| crystal | system | functional | remark | site-projected s spin magnetisation (PAW sphere) [electrons] | p-orbital spin population in the atom's PAW sphere [electrons] | l = 2 spin population in the atom's PAW augmentation sphere [electrons] |
|---|---|---|---|---|---|---|
| a-InGaZnO4 (low density, 4.75 g/cc) | In atom (neighbours O at 2.04, 2.05, 2.12, 2.22 and 2.30 Å; nearest metal Ga at 2.89 Å; 3.99 Å from the defect) at an O vacancy holding one H (charge 0; as H on metal; the missing O was bonded to 2 In and 1 Ga; nearest metals Ga at 1.8 Å, In at 2.0 Å, In at 3.0 Å, Zn at 3.1 Å and In at 3.8 Å) | LAK on r2SCAN geometries | a learned potential made the glass; this form is never the stable one in HSE06 | -0.001 | -0.001 | 0.000 |
| amorphous oxide with a metal composition of In:Ga:Zn = 1:3:2 | In atom (neighbours O at 2.12, 2.12, 2.15, 2.18 and 2.20 Å; nearest metal Ga at 2.97 Å; 3.4 Å from the defect) at an O vacancy holding two H (charge +1; as two H on metals; the missing O was bonded to 1 In, 1 Ga and 2 Zn; nearest metals Ga at 1.7 Å, Zn at 1.9 Å, Zn at 2.3 Å, In at 2.8 Å and Zn at 3.5 Å) | r²SCAN | a learned potential made the glass; this form is never the stable one in HSE06 | 0.000 | 0.001 | 0.001 |
| non-crystalline Ga2O3 | Ga atom (neighbours O at 1.88, 1.90 and 1.92 Å; H at 1.71 Å; nearest metal Ga at 3.10 Å; 1.71 Å from the defect) at an O vacancy holding one H (charge 0; as H on metal; the missing O was bonded to 3 Ga; nearest metals Ga at 1.8 Å, Ga at 1.8 Å, Ga at 1.9 Å, Ga at 3.1 Å and Ga at 3.7 Å) | r²SCAN | a learned potential made the glass; this form is never the stable one in HSE06 | 0.013 | 0.022 | 0.010 |
| amorphous oxide of In and Ga in the atomic ratio 1:2 | In atom (neighbours O at 2.06, 2.07, 2.09, 2.33 and 2.40 Å; nearest metal Ga at 3.06 Å; 2.02 Å from the defect) at an O vacancy (charge +1; the missing O was bonded to 1 In and 2 Ga; nearest metals Ga at 1.8 Å, Ga at 1.9 Å, In at 2.0 Å, Ga at 3.0 Å and Ga at 3.3 Å) | HSE06 on r2SCAN geometries | a learned potential made the glass; this form is never the stable one in HSE06 | 0.031 | 0.017 | 0.006 |